Computed values

## SiH2I adsorbed on the Si-terminated (111) face of CoSi2 after preadsorption of 1.8 PF3 species per nm², slab area 1.12 × 10⁻¹⁴ cm² per cell
r2SCAN+rVV10//rev-vdW-DF2 results
remark: the same calculation in rev-vdW-DF2 missed its lab check on clean surfaces
formation energy relative to SiH4(g), HI(g) and H2(g): -1.98 eV
ΔΔE_ads vs. clean surface (positive = weaker binding): -0.02 eV

## atomic N adsorbed on Ru(0001) precovered with 1.9 (MeCp) per nm², 1.59 nm² cell
rev-vdW-DF2 results
remark: this method missed its lab check on clean surfaces
formation energy ΔE_f with respect to gaseous NH3 and H2: -0.38 eV

## interstitial hydrogen close to the interface of Al2O3 with the (0001) face of 4H-SiC, 2.5 Å into the 4H-SiC from interface 2, the C face, (000-1), of 4H-SiC against Al2O3, bonded to 1 C + 1 Si at charge +1, bonded to 1 C at charge -1, Fermi level at the VBM of 4H-SiC, against H2 molecules
DFT (r2SCAN) results
remark: one site in one model; not checked against measurements
defect formation energy E_f for q = +1: 0.66 eV
defect formation energy E_f for q = 0: 2.18 eV
defect formation energy E_f for q = -1: 3.70 eV

## atomic H coadsorbed with 1.8 preadsorbed CH2CHCH2 per nm² on Ir(211), slab area 1.09 × 10⁻¹⁴ cm² per cell
r2SCAN+rVV10//rev-vdW-DF2 results
remark: the same calculation in rev-vdW-DF2 missed its lab check on clean surfaces
E_f [reference species: H2(g)]: -0.88 eV
ΔΔE_ads vs. clean surface (positive = weaker binding): 0.04 eV

## H/WSi2(112) (tetragonal, Si termination, F precoverage 7.2 nm⁻²), slab area 1.24 × 10⁻¹⁴ cm² per cell
optB88-vdW//rev-vdW-DF2 results
remark: the same calculation in rev-vdW-DF2 missed its lab check on clean surfaces; the surface itself rearranges; may include a further rebuilding of the surface
E_f [reference species: H2(g)]: -0.26 eV
ΔΔE_ads vs. clean surface (positive = weaker binding): 0.32 eV

## SiHI2 on Si-terminated Mo3Si(110) with 5.9 I atoms per nm² preadsorbed, slab area 1.35 × 10⁻¹⁴ cm² per cell
r2SCAN+rVV10//rev-vdW-DF2 results
remark: the same calculation in rev-vdW-DF2 missed its lab check on clean surfaces; the layer rearranges into a higher form than its reference, and a lower one may exist
formation energy relative to HI(g), SiH4(g) and H2(g): -1.05 eV

## interstitial hydrogen near the Si(001)/SiO2 interface (model 3), 1.3 Å deep into amorphous SiO2 (interface 1), Q = +1 bonded to 1 Si, Q = -1 bonded to 1 Si, Fermi level at the Si valence band maximum, with respect to H2 molecules
hybrid DFT (HSE06) results
remark: one site in one model; its rebonding leaves an atom further out short of a bond; the H stays a proton, with its electrons on the stack's own atoms; not checked against measurements
defect formation energy E_f for q = 0: 1.03 eV

## atomic Ta adsorbed on Al-terminated Al3Ta(110) precovered with 17.2 Al per nm², slab area 1.4 × 10⁻¹⁴ cm² per cell
rev-vdW-DF2 results
remark: this method missed its lab check on clean surfaces; the surface itself rearranges; an adsorbed state may be short-lived
formation energy against Ta(s): 2.19 eV
ΔΔE_ads vs. clean surface (positive = weaker binding): 0.00 eV